Simulation summary

When a free-standing (101) film of 8 cation layers cut from polar orthorhombic (Pca21) Hf0.5Zr0.5O2 (polar axis c, Hf and Zr in alternate planes, with 1 × (F⁻ added on the positive face and O replaced by F on the negative face) per 37 Å² cell) is calculated with r²SCAN+rVV10 (remark: not checked against measurements), the distance between cation planes 1 and 2, counting from the positively polarised side is 1.666 Å, the distance between cation planes 2 and 3, counting from the positively polarised side is 1.831 Å, the distance between cation planes 3 and 4, counting from the positively polarised side is 1.823 Å, the distance between cation planes 4 and 5, counting from the positively polarised side is 1.826 Å, the distance between cation planes 5 and 6, counting from the positively polarised side is 1.784 Å and the distance between cation planes 6 and 7, counting from the positively polarised side is 1.913 Å.

When a slab model of the orthorhombic Pca21 HfO2 (011) surface (free-standing, 8 cation layers) (polar axis [001], clean surfaces, cell relaxed in plane, unrelaxed areas, surfaces named by the polarization before relaxation) is calculated with r²SCAN+rVV10 (remark: not checked against measurements; the film left that phase as it relaxed, and what it became depends on the search), the distance between cation planes 1 and 2, counting from the positively polarised side is 1.090 Å, the distance between cation planes 2 and 3, counting from the positively polarised side is 2.596 Å, the distance between cation planes 3 and 4, counting from the positively polarised side is 1.212 Å, the distance between cation planes 4 and 5, counting from the positively polarised side is 2.530 Å, the distance between cation planes 5 and 6, counting from the positively polarised side is 1.212 Å and the distance between cation planes 6 and 7, counting from the positively polarised side is 2.597 Å.

We ran r²SCAN+rVV10 on a slab model of the orthorhombic Pca21 ZrO2 (101) surface (free-standing, 10 cation layers) (uncapped clean surfaces, c-axis polar, sides named for the polarization inherited from the bulk on cutting) (remark: not checked against measurements; the film left that phase as it relaxed, and what it became depends on the search) and found that its distance between cation planes 1 and 2, counting from the positively polarised side is 1.333 Å, its distance between cation planes 2 and 3, counting from the positively polarised side is 2.208 Å, its distance between cation planes 3 and 4, counting from the positively polarised side is 1.524 Å, its distance between cation planes 4 and 5, counting from the positively polarised side is 2.095 Å, its distance between cation planes 5 and 6, counting from the positively polarised side is 1.568 Å and its distance between cation planes 6 and 7, counting from the positively polarised side is 2.095 Å.